HSE06 gives N on O's site in monoclinic ZrO2 (P21/c) (threefold O site, charge -1) a distance from N to Zr (the nearest Zr) of 2.01 Å, a stretching force constant between N and Zr (the nearest Zr) of 9.5 eV/Å², a distance from N to Zr (the 2nd nearest Zr) of 2.01 Å, a stretching force constant between N and Zr (the 2nd nearest Zr) of 10.9 eV/Å², a distance from N to Zr (the 3rd nearest Zr) of 2.10 Å and a stretching force constant between N and Zr (the 3rd nearest Zr) of 6.2 eV/Å².